Simulation summary

DFT (r2SCAN) gives Ag₄ClF₃ [Pmmn] an average volume of silver atoms by Bader partitioning of 18.1 Å3, an average volume of chlorine atoms by Bader partitioning of 19.8 Å3 and an average volume of fluorine atoms by Bader partitioning of 12.5 Å3.
DFT (r2SCAN) predicts that TlZn2F5 [Cmcm] has an effective mass of electrons of 0.82 m₀.
r2SCAN+U+rVV10 gives TlCuBr₅ [C2/c] a Tl 6s orbital occupancy per atom of 1.2, an occupied Tl 6s band center relative to the valence band maximum of -5.89 eV, a Tl 6p orbital occupancy per atom of 1.4, a Cu 3d orbital occupancy per atom of 9.5, an occupied Cu 3d band center relative to the valence band maximum of -3.32 eV and a Br 4p orbital occupancy per atom of 5.3.
DFT (r2SCAN) predicts that Na5InGe2 [P21/m] has an average Na Bader charge of 0.78 e, an average In Bader charge of -0.53 e and an average Ge Bader charge of -1.68 e.